At the r²SCAN level, ReInFeO₆ (space group P-42₁m) shows a calculated band gap E_g of 0.6 eV. At the r2SCAN+rVV10 level, Co3Sn3As4 (space group C2) shows a V/N of 18 A^3/atom. According to r2SCAN+U, Mo₃PaO₁₀ (space group P6mm) has a modulus of elasticity in shear of 65 GPa and a Young's modulus E of 171 GPa. At the HSE level, columbite-type V₂CdO₆ shows a calculated band gap E_g of 3.7 eV. According to r2SCAN+rVV10, LaThC (space group R3m) has a V/N of 26 A^3/atom. According to r2SCAN+rVV10, RuPoBr6 (space group Fdd2) has a magnetization M of 0.0 Bohr magnetons per atom. At the r²SCAN level, Ga₃Mn₂ (space group I4/mmm) shows a site magnetic moment (max.) of 3.29 μB, a J_s of 0.00 T, an absolute value of the spin polarization at E_F of 0.00 % and a magnetic energy difference ΔE = E_other − E_FM (lowest-energy other order) of -35 meV per magnetic atom. At the r2SCAN+U level, Fe₄SrO₇ (space group P-31c) shows a ΔH_f of -2.0 eV/atom. At the HSE06 with spin-orbit coupling level, Sn₂Pb₂RbCs₃ (space group C2) shows a HSE06 band gap including spin-orbit coupling of 1.03 eV, a HSE06 spin-splitting energy ΔE at the VBM of 0.000 meV, a HSE06 k-linear spin-splitting coefficient at the VBM of 0.09 eV Å, a Rashba character of the spin texture around the valence band maximum in HSE06 of 67 %, a uniaxial share of the spin texture around the valence band maximum, calculated with HSE06 of 60 % and a HSE06-calculated overall uniaxial share of spin polarisation at the valence band edge of 58 %. At the r²SCAN level, Al₁₇BeFe₉ (space group P4/mmm) shows a calculated band gap E_g of 0.0 eV. According to r²SCAN, Heusler Co2FeGe (space group Fm-3m) has a V/N of 12 A^3/atom. At the r²SCAN level, KOsBeH7 (space group P21) shows a V/N of 11 A^3/atom.